Formula & Space group & Case & Theory & Remark & E − E(P312 ordering) [meV/atom] \\
\hline
trigonal KPtS$_{6}$I & P$\bar{3}$1m, #162 & - & DFT (PBE) & doubtful: it includes the strain energy of another functional's geometry & 9.110 \\
trigonal Nb$_{6}$CN$_{2}$ & P$\bar{3}$1m, #162 & P$\bar{3}$1m ordering, 33% unlike pairs & LAK & doubtful: it includes the strain energy of another functional's geometry & 6.195 \\
trigonal V$_{6}$PN$_{2}$ & P$\bar{3}$1m, #162 & P$\bar{3}$1m ordering, 67% unlike pairs & PET-OMat-S (machine-learned potential) & - & -10.59 \\